With PET-OMat-S (machine-learned potential), we obtain for trigonal InN3Y2 [P-3m1, trigonal] an elastic constant C44 of 89.54 GPa, a Poisson's ratio (Hill average) of 0.235, a longitudinal speed of sound in a polycrystal of 6.557 km/s, a transverse speed of sound in a polycrystal of 3.860 km/s and an elastic Debye temperature of 526.4 K. Calculations on tetragonal Ba3Hf2O9Sn [P4/mmm, tetragonal] with DFT-PBEsol yield a density of 8.055 g/cm³, a mean distance to the nearest neighbour of 2.236 Å, a lattice constant a of 4.146 Å, a lattice constant c of 12.38 Å and a mean distance from the Hf site to its 6 nearest neighbours of 2.071 Å. With DFT-PBE, we obtain for trigonal CHfN2Ti2 [P3m1, trigonal] a density of states within about 0.2 eV of the Fermi level of 0.367 states/eV per atom, a Drude plasma energy (mean over directions) of 5.625 eV, a Drude plasma energy (in the basal plane) of 5.842 eV, a Drude plasma energy (along c) of 5.165 eV, a resistivity times mean free path, ρλ (mean over directions) of 9.608 10⁻¹⁶ Ω m² and a resistivity times mean free path, ρλ (in the basal plane) of 8.805 10⁻¹⁶ Ω m². Calculations on trigonal ReS2Se2W [P3m1, trigonal] with PBE+D3(BJ) yield a volume of 18.3 Å³/atom.